Simulation summary

compound  symmetry  case  method  remark  result
HfO2 (amorphous)  -  one H2 molecule, bottleneck of one cell, ring = 5 Hf + 5 O, d(bottleneck center–nearest atom) = 0.88 Å in the unperturbed host, guest–host d_min = 1.74 Å for H···O  r2SCAN on r2SCAN+rVV10 geometries  not checked against measurements; a learned potential made the glass; bonds of the glass change; for the intact gas, which may also react with the glass  energy barrier for permeation from the gas phase to the highest saddle point on the most favourable path through the glass 1.37 eV; ETS − E_min for diffusion (TS: highest point of the easiest path through the glass, min: lowest-energy site) 1.04 eV
hydroxylated m-ZrO2(-111) with 4.5 bridging OH/nm²  -  reaction Zr(NMe2)4 → Zr(NMe2)3* + NMe2* (Zr(NMe2)4 = tetrakis(dimethylamido)zirconium) at a full inhibitor layer of (dimethylamino)trimethylsilane (bound by SiMe3(NMe2) + H* → SiC3H9* + C2H7N; 3.0 per nm²), less one molecule per cell,, lateral cell area: 1.33 nm²  r2SCAN+rVV10  not checked against measurements; from a constrained structure, not a true saddle; other bonds change too  transition-state energy referenced to the reactants at infinite separation -0.36 eV; Ea from the adsorbed state 0.85 eV; increase in TS energy caused by the inhibitor, relative to the uninhibited surface, each at its best site 1.28 eV
gaseous HfCl4(AsH3)⁺  -  doublet, cation of: (arsine)tetrachlorohafnium  ωB97X-D3(BJ)  -  Hirshfeld charge of the hafnium atom 0.67 e; least positive Hirshfeld partial charge among the chlorine atoms -0.09 e; most positive stockholder (Hirshfeld) charge of any Cl atom -0.08 e; Hirshfeld charge on the arsine ligand 0.66 e; unpaired spin population on hafnium from Hirshfeld analysis 0.02; min. Hirshfeld spin on one Cl atom 0.00
SiH3F* → SiH2F* + H* on Mo(321)  -  -  harmonic transition-state theory on optB88-vdW//rev-vdW-DF2  the same calculation in rev-vdW-DF2 missed its lab check on barriers; it probably has a faster way to split  log10 k_fwd (s⁻¹) at 200 °C 12.8; log10 k_fwd (s⁻¹) at 300 °C 12.8; log10 k_fwd (s⁻¹) at 400 °C 12.8; log10 of the reverse rate coefficient in s⁻¹ per surface site at 300 °C, for unit coverages of the reacting species 3.5; log10 of the probability of reaction per surface impingement from the gas at 300 °C 0.0
bare wurtzite ZnO(10-10)  -  reaction Zn* + MoF6(g) → [1 Mo in Zn's place, with 4 F adsorbed]* + ZnF2(g) at a top Zn atom (originally bonded to 3 O), 1.34 nm² cell  rev-vdW-DF2//r2SCAN+rVV10  not checked against measurements  reaction energy ΔE of the surface conversion -1.27 eV
amorphous WO3 with 4.1 × 10¹⁴ OH/cm² (model of W native oxide)  -  bis(ethylcyclopentadienyl)ruthenium adsorbed on a full inhibitor layer of trimethoxy(propyl)silane (bound by Si(nPr)(OMe)3 + H* → SiC5H13O2* + CH4O; 2.0 per nm²), lateral cell area: 1.46 nm²  transition-state theory on rev-vdW-DF2//r2SCAN+rVV10  not checked against measurements; one patch of a glass that a learned potential made; with estimated vibrations  activation energy of non-dissociative desorption at 250 °C (Arrhenius) 0.64 eV; lg(k_des/s⁻¹), molecular desorption, T = 150 °C 10.5; lg(k_des/s⁻¹), molecular desorption, T = 250 °C 12.0; lg(k_des/s⁻¹), molecular desorption, T = 350 °C 13.0
cubic (zinc blende) Al0.75Sc0.25N with 6.25 cation% substitutional Ca and compensating N vacancies (2.08% of N sites)  -  cell and ions relaxed to zero stress, single Al33Sc12Ca3N47 SQS cell  r2SCAN+rVV10  -  mean atomic charge of Al from Bader analysis 2.48 e; mean atomic charge of Sc from Bader analysis 1.85 e; mean atomic charge of Ca from Bader analysis 1.40 e; mean atomic charge of N from Bader analysis -2.30 e
free-standing puckered SnS ML with Sb at one Sn site  -  -  HSE06  a lower bound, as the guest's own compounds aren't counted; not checked against measurements  uncharged-defect formation energy (Sn-rich, μ_Sb from solid Sb) 1.42 eV; uncharged-defect formation energy (S-rich, μ_Sb from solid Sb) 0.60 eV
Sr-doped polar orthorhombic Hf0.5Zr0.5O2 (Pca2₁) with Sr on 3.12% of cation sites and charge-compensating vacancies on 1.56% of O sites  -  (001) film, +3% biaxial strain, Zr16Hf15SrO63 SQS cell, single domain, axis 1 = long axis, axis 3 ∥ P (fluorite reference)  LDA  not checked against measurements  C44 80 GPa; C55 62 GPa; C66 93 GPa
lithium palladium boride Li2Pd3B  P4332  r2SCAN lattice parameters and atomic positions  PBEsol + Boltzmann transport with a constant mean free path  the same calculation in r2SCAN missed its lab check  nH(295 K) from the magnitude of the mean Hall coefficient 1.14 ×10²² cm⁻³; Hall mobility at 295 K divided by the mean free path in nm 2.47 cm²/(V s)
amorphous Al2O3 with 7.2 OH per 100 Å² of surface  -  H2O adsorbed on a full inhibitor layer of bis(dimethylamino)dimethylsilane (bound by SiMe2(NMe2)2 + H* → SiC4H12N* + C2H7N; 1.8 per nm²), in-plane cell area 1.11 nm², pressure of the gas 10 Pa  transition-state theory on r2SCAN+rVV10  this method missed its lab check on layers' densities and losses; one patch of a glass that a learned potential made; the slab has a lower form  log10 of the equilibrium site occupancy (fraction of sites) by the intact molecule at 250 °C, neglecting reactions -4.8
amorphous In-Ga-Zn oxide (In:Ga:Zn = 4:2:3)  -  In atom (with a share of the trapped electrons; neighbours O at 2.15, 2.19 and 2.35 Å; H at 2.09 Å; nearest metal In at 2.75 Å; 1.44 Å from the defect) at an O vacancy holding one H (charge -1; as H on metal; the missing O was bonded to 3 In; nearest metals In at 1.4 Å, In at 2.1 Å, In at 2.3 Å, Zn at 2.9 Å and Zn at 3.3 Å)  r2SCAN  not checked against measurements; a learned potential made the glass; it may ionize in a larger cell; metals trap two of the electrons, and in HSE06 such forms are almost never as stable as charge +1; without the cell's charged background, about 0.2 eV higher per unit of positive charge; with the core hole its sign may differ  initial-state In 1s core-level binding energy shift relative to the In average in the defect-free film 0.46 eV; ΔEB(In 1s, initial state) with respect to the same site in the defect-free cell 0.06 eV
amorphous AlOF  -  reaction AlH2* + F* + SiH4(g) → AlH3* + SiH3F(g) at a top Al atom (originally bonded to 4 F and 2 O), in a rebuilt form of the surface, 1.39 nm² cell  r2SCAN+rVV10  not checked against measurements; a state may be metastable; one site of one small amorphous model  reaction energy for uptake of the ligand 2.38 eV
cyclo-[C(C(CH2)(CH3))CHCHC(CH3)CHCH] on Ru(10-15)  -  -  rev-vdW-DF2  -  minimum adsorbate–surface C–Ru distance 2.12 Å; longest C–C bond in the adsorbed species 1.51 Å
rock-salt TiN  Fm-3m  H migration by the interstitial mechanism, path: the lowest for long-range travel  PBEsol  a rival form or path lies close; not checked against measurements  migration barrier at a hydrostatic volumetric strain of -1.5% 0.325 eV; migration barrier at a hydrostatic volumetric strain of +1.5% 0.320 eV; migration energy at -2% biaxial strain in the (001) plane 0.330 eV; migration energy at +2% biaxial strain in the (001) plane 0.317 eV; hopping barrier at ε = -1% under uniaxial stress σ ∥ [100] 0.323 eV; hopping barrier at ε = +1% under uniaxial stress σ ∥ [100] 0.321 eV
amorphous In-Ga oxide (In:Ga = 3:1)  -  In atom (bonded to 5 O; 2.80 Å from the defect) at interstitial H (charge -1; as a hydroxyl; nearest metals In at 2.6 Å, Ga at 2.6 Å, In at 2.8 Å, In at 2.8 Å and In at 3.1 Å)  HSE06 on r2SCAN geometries  such values missed their lab check, which had only other elements; a learned potential made the glass; it may ionize in a larger cell; metals trap two of the electrons, and in HSE06 such forms are almost never as stable as charge +1; includes a lasting rearrangement of the glass  ¹¹⁵In NMR quadrupolar coupling parameter C_Q -64 MHz
Ca:HfO2 in the antipolar Pbca phase, 3.12 cation% Ca, with compensating V_O on 1.56% of O sites  -  in-plane lattice fixed to the polar phase's (111) plane at -3% biaxial strain, most stable orientation of this phase, one Hf31CaO63 special quasirandom structure  HSE06 on r2SCAN+rVV10 geometries  not checked against measurements  calculated bandgap (counting any defect levels) 5.49 eV
W (110), bare  -  reaction [C2H3O2]* + Ru(tmm)(CO)3 → [C2H3O2]Ru(tmm)(CO)2* + CO (Ru(tmm)(CO)3 = tricarbonyl(trimethylenemethane)ruthenium) at a full inhibitor layer of acetic acid (bound by AcOH → C2H3O2* + ½ H2; 7.4 per nm²), less one molecule per cell,, lateral cell area: 1.48 nm²  rev-vdW-DF2//r2SCAN+rVV10  not checked against measurements  ΔE_rxn (separated reactants → adsorbed products) 1.54 eV; ΔE, separated reactants → separated products 1.66 eV
amorphous SiO2 with 4.1 OH per 100 Å² of surface  -  methoxo(methyl)bis(methylcyclopentadienyl)hafnium adsorbed on a full inhibitor layer of trimethoxy(propyl)silane (bound by Si(nPr)(OMe)3 + H* → SiC5H13O2* + CH4O; 2.8 per nm²), in-plane cell area 1.45 nm², pressure of the gas 10 Pa  transition-state theory on optB88-vdW//r2SCAN+rVV10  not checked against measurements; one patch of a glass that a learned potential made; the slab has a lower form; with estimated vibrations  log10 of the equilibrium site occupancy (fraction of sites) by the intact molecule at 250 °C, neglecting reactions -6.2
the gas-phase dissociation GaCl2(OiPr) → GaCl2 + OiPr  -  -  ωB97M-V//ωB97X-D3(BJ)  not checked against measurements  energy required to break the bond at T = 0 K 3.69 eV
bare Cu2O(111)  -  ordered monolayer of the amine C10H6F17N (R-NH2 → RNH2*, R = 1H,1H,2H,2H-perfluorodecyl)  r2SCAN+rVV10 on rev-vdW-DF2 geometries  not checked against measurements; a non-stoichiometric surface may be more stable; a small difference, which magnifies errors; at one density or more, includes a rearrangement of the surface  reaction energy per additional molecule as coverage goes from 2.15 to 3.23 nm⁻² (negative if favourable) -2.6 eV
reaction SiCl2CH3* → SiClCH3* + Cl* on Si-terminated ZrSi2(021) (axes c < a < b)  -  -  rev-vdW-DF2  the barrier may be too low, as DFT didn't follow the whole path  TS Si···Cl distance (bond cleavage) 2.72 Å; magnitude of the imaginary frequency at the transition state in the rigid-slab approximation 41 cm⁻¹; net Bader charge on the adsorbate in the activated complex -0.63 e; change in forward activation energy on including zero-point energy -0.04 eV
Si dangling bond bonded to two Si atoms and one O atom near the SiO2/strained Si0.75Ge0.25(001) interface, Si0.75Ge0.25 at the in-plane lattice constant of Si  -  0.7 Å into the Si0.75Ge0.25 from interface 2, total charge 0, reaction: Si• + H2O → Si-OH + H  HISS  one path at one site in one model; the released atom ends up bonded, not free; an end point may not be fully relaxed; more than one step, with one saddle converged; the path dips below its start; not checked against measurements  Ea,fwd 0.18 eV
RhTe (rhodium monotelluride)  P63/mmc  single-crystalline, specularity parameter p = 0, average over crystal orientations  r2SCAN+SOC + a Boltzmann size-effect model  not checked against measurements; its bulk resistivity comes from a calculation that missed its lab check  line resistivity at 295 K (5 nm CD, aspect ratio 1) 50.9 μΩ-cm; line resistivity at 295 K (10 nm CD, aspect ratio 1) 39.0 μΩ-cm; line resistivity at 295 K (20 nm CD, aspect ratio 1) 33.3 μΩ-cm; line resistivity at 295 K (50 nm CD, aspect ratio 1) 30.1 μΩ-cm
gas-phase dissociative electron attachment e⁻ + ZrCl3(SMe) → ZrCl2(SMe) + Cl⁻  -  -  r2SCAN-D4//ωB97X-D3(BJ)  not checked against measurements  thermochemical threshold at 0 K 1.47 eV
aqueous oxidation of the Si-H bond of Si(AsH2)(SiH3)(OH)-H (a cluster model of silicon with arsenic) by peracetic acid  -  microsolvated by 3 additional waters, 1 mol/L etchant, concerted oxidation  ωB97M-V/C-PCM//B3LYP-D4  this method missed its lab check  ΔG‡(25 °C, largest rise from reactants or any earlier minimum) 126.8 kJ mol⁻¹; decadic logarithm of the Eyring–Polanyi rate per bond in s⁻¹ at 25 °C with etchant at 1 mol dm⁻³ -9.4
GaAs (gallium monoarsenide)  -  O interstitial defect, charge 0, C1 symmetry, local vibrational mode: the 2nd highest of 2  PBEsol at r2SCAN's lattice  -  harmonic vibrational frequency (64-site supercell, single k-point) 420 cm⁻¹
gas-phase protolysis Pt(acac)2 + HI → Pt(acac)I + Hacac  -  Hacac: acetylacetone (enol), acac: acetylacetonate  ωB97X-D3(BJ)  -  S(TS) − S(separated reactants) at 298 K and 1 bar on the singlet spin surface -139.3 J/(mol K); zero-point energy correction to the activation enthalpy from separated reactants (singlet pathway) 11.9 kJ mol⁻¹
reaction C6H6* → cyclo[CCHCHCHCHCH]* + H* on Si-terminated tetragonal MoSi2(112) precovered with 16.9 Si per nm²  -  simulation cell of 1.24 nm² in the surface plane  harmonic transition-state theory on rev-vdW-DF2  this method missed its lab check on clean surfaces' barriers; the layer has a lower arrangement that the search missed; the surface itself rearranges; counts from the reactant's rearranged layer; the top may be too high, as its layer is in a higher form than the reactant's  log10 of the probability of reaction per surface impingement from the gas at 300 °C -9.2
Ga–P bond scission in Ga(OH)2(H2O)-PH2, a molecular model of GaP, via acidic hydrolysis with H3O⁺ in water  -  microsolvated by 3 additional H2O, c(etchant) = 1 mol/L, bond hydrolysis  ωB97M-V/SMD//B3LYP-D4  this method missed its lab check; the change with temperature is unreliable; the metal has fewer neighbors than in many solids, so may react far more easily than its film; the metal may hold too few waters; ωB97M-V's barriers on metals are below measured ones  ΔG‡(80 °C, largest rise from reactants or any earlier minimum) 67.6 kJ mol⁻¹; decadic logarithm of the Eyring–Polanyi rate per bond in s⁻¹ at 80 °C with etchant at 1 mol dm⁻³ 2.9; ΔG‡(160 °C, largest rise from reactants or any earlier minimum) 82.8 kJ mol⁻¹; decadic logarithm of the Eyring–Polanyi rate per bond in s⁻¹ at 160 °C with etchant at 1 mol dm⁻³ 3.0
Cl-loss channel forming TaCl2⁻ in DEA to gaseous TaCl3  -  -  CCSD(T)//ωB97X-D3(BJ)  not checked against measurements; a ground state's spin is unsure  thermochemical threshold at 0 K 3.17 eV
SiHCl3/NiAl(110), clean surface  -  molecular adsorbate, areal density 1.08 nm⁻²  rev-vdW-DF2  the same calculation in r2SCAN+rVV10 missed its lab check; at best metastable, as a reacted form is lower in r2SCAN+rVV10  electronic adsorption energy ΔE_ads, exothermic negative -0.33 eV